gallium arsenide (GaAs), Sn–As defect pair (SnGa–AsGa), charge 0, spin 1/2, about Cs symmetry, nucleus: Sn with 4 As at 2.57 to 2.61 Å, part of the defect, 4.87 Å from the atom with the most spin | HSE06 hybrid DFT (remark: rough, as it's sensitive to the k-mesh; the isotropic part lacks core polarization) | principal ¹¹⁹Sn hyperfine value (smallest in size) -0.64 MHz | principal ¹¹⁹Sn hyperfine value (middle in size) 6.17 MHz | principal ¹¹⁹Sn hyperfine value (largest in size) 7.92 MHz